First-principles data

HfTiSn2C4 (P3m1), -2% biaxial strain in the (11-20) plane by DFT-r2SCAN -> length of lattice vector a 3.484 Å, c-axis length 11.20 Å, density 7.092 g cm⁻³, mean nearest-neighbour (NN) spacing 2.099 Å, minimum first-shell distance around Hf 2.135 Å, d_max from Hf to its first coordination shell 2.151 Å